LAK on r²SCAN geometries predicts that an In atom (bonded to 5 O; 3.04 Å from the defect) at interstitial H (charge +1; as a hydroxyl; nearest metals Ga at 2.4 Å, In at 2.5 Å, In at 2.7 Å, In at 2.9 Å and In at 3.0 Å) in InGaZnO4 with an amorphous structure (remark: such values missed their lab check, which had only other elements; a learned potential made the glass; the sign means little, as η is near 1) has a C_Q (e²qQ/h) of ¹¹⁵In of -158 MHz.